Simulation summary

DFT-r2SCAN gives Pd2Bi (Cmc2_1) a reflectance at a wavelength of 450 nm of 53 %, a reflectance at a wavelength of 550 nm of 58 %, a reflectance at a wavelength of 633 nm of 61 % and a reflectance at a wavelength of 650 nm of 61 %. DFT-r2SCAN gives SrMgSi2O6 (C2/c) an electron effective mass of 0.49 m_e.